Calculated properties

With DFT (r2SCAN), we obtain for Au$_5$ZnBi (space group P4/mmm, No. 123) a plasma energy ħω_p of 5.81 eV, a v$_F$,rms of 9.54 ×10⁵ m/s, an interconnect figure of merit ρλ of 14.9 ×10⁻¹⁶ Ω m², a minimum plasma frequency of 5.47 eV, a ħω_p (max) of 5.98 eV and a product of resistivity and electron mean free path along the most favourable axis of 14.0 ×10⁻¹⁶ Ω m².
Calculations on La3Ir3Si2 (space group Pnma) with DFT (r2SCAN) yield a plasma energy ħω_p of 1.30 eV, a v$_F$,rms of 1.50 ×10⁵ m/s, an interconnect figure of merit ρλ of 49.3 ×10⁻¹⁶ Ω m², a minimum plasma frequency of 0.95 eV, a ħω_p (max) of 1.45 eV and a product of resistivity and electron mean free path along the most favourable axis of 41.3 ×10⁻¹⁶ Ω m².